compound, space group, case, functional, remark, result
"TiO2 (anatase, 8 f.u.) with Al on 1 of the Ti sites and F on 1 of the O sites", -, "lowest arrangement found, stress-free, space group Cm, the ideal anatase cell's axes a ≤ b, single domain at 0 K and fixed strain", DFT (LDA), the same calculation in r2SCAN+rVV10 missed its lab check, mean static permittivity 36.1; static permittivity along a 43.3; static permittivity along b 42.6; static permittivity along c 22.4
amorphous ternary oxide containing indium and gallium in a mole ratio of 3 to 1, -, "O atom (bonded to 4 Ga; 3.27 Å from the defect) at an O vacancy (charge +2; the missing O was bonded to 3 In and 1 Ga; nearest metals In at 2.2 Å, Ga at 2.3 Å, In at 2.3 Å, In at 2.8 Å and Ga at 3.1 Å)", LAK on r²SCAN geometries, such values missed their lab check; a learned potential made the glass, quadrupole coupling C_Q of ¹⁷O -1.67 MHz
dissociation of gaseous NSi2H6⁻ into SiH3N⁻ and SiH3, -, parent molecule: disilylaminyl radical, ωB97M-V//ωB97X-D3(BJ), not checked against measurements, dissociation energy at 0 K 5.44 eV
"InGaZnO4 (amorphous, low density, 5.53 g/cm³)", -, "Zn atom (bonded to 4 O at 1.87 to 2.02 Å), defect-free, quenched sample 1", HSE06 on r²SCAN geometries, such values missed their lab check; a learned potential made the glass, quadrupole coupling C_Q of ⁶⁷Zn -19.8 MHz
reaction CH2CH* + O* → C2H2* + OH* on the Pt(111) surface, -, -, harmonic transition-state theory on r²SCAN+rVV10//rev-vdW-DF2, the same calculation in rev-vdW-DF2 missed its lab check on barriers, "log10 of the forward rate constant in s⁻¹ (200 °C, per site at unit coverages) 0.1; log10 of the forward rate constant in s⁻¹ (300 °C, per site at unit coverages) 2.5; log10 of the forward rate constant in s⁻¹ (400 °C, per site at unit coverages) 4.1; log10 of the backward rate constant in s⁻¹ (300 °C, per site at unit coverages) 2.0"
NiSi, Pnma, "Mg diffusing by the vacancy mechanism, on Si's site, paired with a vacancy of Si, axes b < a < c", RPBE on r²SCAN geometries, not checked against measurements, solute-vacancy binding energy (positive if they attract) -0.03 eV
gas-phase ion-pair formation e⁻ + PdMe2 → PdMe⁺ + CH3⁻ + e⁻, -, -, B2GP-PLYP-D3(BJ)//ωB97X-D3(BJ), not checked against measurements, thermochemical threshold energy at 0 K 10.17 eV
amorphous Ta2O5 surface with an OH density of 4.7 nm⁻², -, "reaction O-H* + MoO2Cl2 → O-MoO2Cl* + HCl at a full inhibitor layer of ethanol (bound by EtOH + OH* → C2H5O* + H2O; 4.7 per nm²), less one molecule per cell,, 1.27 nm² cell", HSE06-D3(BJ)//r²SCAN+rVV10, not checked against measurements; one patch of a glass that a learned potential made; the slab has a lower form, reaction energy (from the separated reactants to the separated products) 0.02 eV
P21/c monoclinic phase of HfO2 with Cd dopants at 3.12% of cation sites and charge-neutralizing O vacancies at 1.56% of sites, -, "stress-free, one quasi-random Hf31CdO63 cell", DFT-r2SCAN, not checked against measurements, energy relative to the polar Pca21 phase -59.6 meV per formula unit
"TS3 of the aqueous Si(NHSiH3)(NH2)2-NHSiH3 + HF2⁻ reaction (Si–N cleavage, cluster model of SiN_x)", -, "3 further explicit waters, etchant at 1 mol/L, associative path; at this point: H transfer", ωB97M-V/SMD//B3LYP-D4, -, Si-N Wiberg bond order (bond to the leaving group) 0.75; intrinsic atomic orbital charge on the central Si 1.76 e; intrinsic atomic orbital charge on the leaving N -1.18 e
prereaction complex for the ligand exchange Al(CH3)2Cl(g) + SiH3N(CH3)2(g) → Al(N(CH3)2)(CH3)Cl(g) + SiH3CH3(g), -, singlet, ωB97M-V//ωB97X-D3(BJ), not checked against measurements, enthalpy at 298 K relative to the separated reactants -112.6 kJ/mol
"bare TiN(111), ending in Ti", -, -, r²SCAN on r²SCAN+rVV10 geometries, -, work function 4.75 eV
"cleavage of the Zn–O bond of the Zn(OH)(H2O)2–OZn(OH)(H2O)2 cluster by H3PO4 in aqueous solution (model of In, Ga, Zn or Sn oxide, e.g. IGZO or ITO)", -, "3 further explicit waters, etchant at 1 mol/L, a path on which the metal first binds the new group", ωB97M-V/SMD//B3LYP-D4, "this method missed its lab check; includes the metal's uptake of water; the metal may hold too few waters; forms with a further bridge, which can be much lower, were left out", "Gibbs energy of the reactant complex relative to the separated reactants (25 °C) -51.9 kJ/mol; Gibbs energy of the intermediate relative to the separated reactants (with the bond whole and a new group other than water on the metal, 25 °C) -81.8 kJ/mol; Gibbs energy of the second transition state relative to the separated reactants (Zn-O breaks, 25 °C) -50.3 kJ/mol; Gibbs energy of the product complex relative to the separated reactants (25 °C) -66.4 kJ/mol"
Mo(110) with 3.6 F per nm² on its terrace, -, "etch step *MoF2 + *F → MoF3(g) (the Mo is an adatom, and takes F from the terrace), 1.12 nm² cell", r²SCAN+rVV10, not checked against measurements; a structure isn't fully relaxed, reverse barrier (from the adsorbed products) 0.09 eV
clean (111) surface of copper, -, "one impact of a neutral 50 eV Ar atom, incident along the normal, aimed at a point 0.1 Å from the highest Cu atom, on a line that passes 0.10 Å from Cu at the top and 1.36 Å from Cu 2.1 Å below the top, slab at 0 K, depths below the host's highest atom, negative above it", r²SCAN molecular dynamics, "one trajectory, not a mean", gain in potential energy (at 0.8 fs) -0.03 eV; gain in potential energy (at 5 fs) -0.02 eV; gain in potential energy (at 9.2 fs) 0.15 eV; gain in potential energy (at 13.4 fs) 1.35 eV; gain in potential energy (at 17.8 fs) 14.72 eV; gain in potential energy (at 20.9 fs) 31.80 eV
clean ruthenium (0001) surface, -, "reaction [C6H17N2Si]* + Ru(chd)(CO)3 → [C6H17N2Si]Ru(chd)(CO)2* + CO (Ru(chd)(CO)3 = tricarbonyl(1,3-cyclohexadiene)ruthenium) at a full inhibitor layer of bis(dimethylamino)dimethylsilane (bound by SiMe2(NMe2)2 → SiC6H17N2* + ½ H2; 1.9 per nm²), 1.57 nm² cell", optB88-vdW//r²SCAN+rVV10, not checked against measurements, reaction energy (from the separated reactants to the separated products) 0.85 eV
W on Mo's site in free-standing monolayer 2H-MoS2, -, -, DFT-HSE06, "a lower bound, as the guest's own compounds aren't counted; not checked against measurements", "formation energy when neutral (Mo-rich, with W from bcc W) 0.16 eV; formation energy when neutral (S-rich, with W from bcc W) -2.76 eV"
RhSi, Pnma, "randomly placed interstitial O atoms, 3.0 per 100 lattice sites, atoms at rest, averaged over directions", PBEsol + Kubo-Greenwood, "not checked against measurements; may be somewhat high, as the method gives the perfect crystal a resistivity too; the host has few or slow carriers, so it may be off severalfold; many defects may have changed form on relaxing", residual resistivity 169 μΩ cm; residual resistivity per defect concentration 56 μΩ cm per % of sites
amorphous TiO2 surface with an OH density of 4.1 nm⁻², -, "reaction O-[C4H12NSi]* + Ti(NMe2)4 → O-Ti(NMe2)3* + [C4H12NSi]NMe2* (Ti(NMe2)4 = tetrakis(dimethylamido)titanium) at a full inhibitor layer of bis(dimethylamino)dimethylsilane (bound by SiMe2(NMe2)2 + H* → SiC4H12N* + C2H7N; 2.0 per nm²), 1.46 nm² cell, gas at 10 Pa", transition-state theory on HSE06-D3(BJ)//r²SCAN+rVV10, "not checked against measurements; from a constrained structure, not a true saddle; one patch of a glass that a learned potential made; the true top may be higher; with estimated vibrations", log10 of the rate constant of the reaction from the adsorbed state in s⁻¹ (250 °C) -5.3
Pd, Fm-3m, "S trapped at a vacancy, vacancies in equilibrium, under 1 bar of S2, if no compound forms", r²SCAN+rVV10 on rescaled r²SCAN geometries, "not checked against measurements; run without spin, though r2SCAN would give the crystal moments; beyond the dilute limit, so only a formal value", log10 of the solubility in S atoms per host atom (100 °C) 6.0; log10 of the solubility in S atoms per host atom (400 °C) 1.8; log10 of the solubility in S atoms per host atom (800 °C) -0.1
gaseous RhOI2, -, name: diiodooxorhodium, ωB97M-V//ωB97X-D3(BJ), -, I 5p share of the orbital emptied by vertical ionization 82 %; Rh 4d share of the orbital emptied by vertical ionization 18 %; root-mean-square radius of the orbital emptied by vertical ionization 2.4 Å
monoclinic ZrO2, P21/c, "As on O's site, charge +2, spin 1/2, on the O site with 3 Zr at a mean 2.09 Å, about C1 symmetry, nucleus: O with 3 Zr at 2.10 to 2.23 Å and 1 As at 2.28 Å, 2.28 Å from the atom with the most spin", PBEsol on HSE06 geometries, "this charge is never the stable one; the sign means little, as η is near 1", quadrupole coupling eQVzz/h of ¹⁷O 1.88 MHz
Ge DB with three Ge back bonds near the nitrided-GeO2/Ge(001) interface, -, 0.9 Å into the Ge from interface 2, DFT-HSE06, one site in one model; one charge is only metastable; this method failed its lab check on Si and SiC, transition level above valence band of Ge (+1/0) -0.34 eV; transition level below conduction band of Ge (+1/0) 1.00 eV; transition level above valence band of amorphous GeO2 (+1/0) 3.01 eV; transition level below conduction band of amorphous GeO2 (+1/0) 2.17 eV
"mixed OH- and H-terminated Ge(100)-(2×1), one of each on every dimer, OH all on one side of the dimer row", -, "reaction O-H* + Hf(NEtMe)4 → O-Hf(NEtMe)3* + HNEtMe (first ligand exchange), 1.28 nm² cell", r²SCAN+rVV10, not checked against measurements, "reaction energy (from the separated reactants to the separated products) -1.63 eV; reaction energy (from the separated reactants to the separated products, at the best site found) -1.68 eV; reaction energy (from the separated reactants to the adsorbed products, before desorption) -2.33 eV; desorption energy of the gaseous product 0.70 eV"
monoclinic HfO2, P21/c, "Al on Hf's site next to N on O's site, charge -1, spin 1/2, on the O site with 3 Hf at a mean 2.08 Å, about C1 symmetry, nucleus: O with 4 Hf at 2.12 to 2.27 Å, 3.03 Å from the atom with the most spin", DD-PBE0 on HSE06 geometries, this charge is never the stable one, isotropic ¹⁷O hyperfine coupling a -4.99 MHz; axial ¹⁷O hyperfine coupling b (A∥ = a + 2b) -2.15 MHz; quadrupole coupling eQVzz/h of ¹⁷O -0.63 MHz; net spin on the atom (in its Voronoi cell) 0.013 electrons
Si0.5Ge0.5(100)(2×1) with one Cl per dimer atom, -, "etch step (*Ge)2GeCl2 + HCl(g) → (*Ge)GeCl3 + *GeH (HCl breaking the Ge-Ge back bond; once the site has reacted with 1 Cl2), at a site where one Ge atom starts bonded to Cl at 2.14, Cl at 2.25, Ge at 2.43, Ge at 2.53 Å, 1.22 nm² cell", r²SCAN+rVV10, includes the strain of a crowded layer; one random arrangement of the alloy, length of the new Ge-Cl bond in the product 2.15 Å; length of the new Ge-H bond in the product 1.53 Å
single Au atom on freestanding monolayer h-BN with one N vacancy, -, at the transition state for passing through, r²SCAN+rVV10, -, height above the sheet's mid-plane -1.07 Å; Bader charge of Au -0.45 e; Hirshfeld moment of Au 0.00 μB; net spin moment 0 μB; shortest Au-B distance 2.01 Å; shortest Au-N distance 2.21 Å
Si3N4 in the amorphous state, -, "one Ne atom, at one cell's lowest site, centred 2.35 Å from the nearest atom of the undisturbed glass, closest contact Ne to N 2.45 Å", PBE0-D3(BJ) on r²SCAN+rVV10 geometries, not checked against measurements; a learned potential made the glass, "solution energy (from the free gas, negative if bound) 0.67 eV"
O3 over fluorinated rutile SnO2(110) bearing F at 4.7 nm⁻² in terminal and 4.7 nm⁻² in bridging sites, -, "coverage 0.78 per nm², intact", r²SCAN+rVV10, -, net Bader charge on the adsorbate 0.03 e; vacuum level shift on adsorption -0.34 eV
Si, Fd-3m, "recoiling Si atom, bonded to 4 Si, 144-atom cell at 0 K, kicked about 3° off [110], 37° from pointing at a bonded neighbour, on a line that passes 0.2 Å from the Si atom 3.8 Å ahead", r²SCAN molecular dynamics, "not checked against measurements; may be too low, as the damage wasn't relaxed; from the kinematics of one head-on collision with a free atom", minimum Xe ion energy to give the threshold recoil (for any lasting damage) 23.6 eV; minimum electron energy to give the threshold recoil (for any lasting damage) 153 keV
zinc-blende ZnSe, -, "substitutional Ga on the Zn site (GaZn), in the growth that favours it most, with chemical potentials relative to the elements of 0 eV for Ga and -0.32 eV for Zn", r²SCAN with HSE06 band edges, not checked against measurements, formation energy with Fermi level at valence band top (charge +1) -1.15 eV; formation energy with Fermi level at valence band top (charge -1) 3.81 eV; formation energy with Fermi level in mid gap 0.06 eV
gas-phase NbF4(NCO) fragmentation yielding NbF4 and NCO, -, -, PBE0-D3(BJ)//ωB97X-D3(BJ), not checked against measurements, bond dissociation energy at 0 K 3.83 eV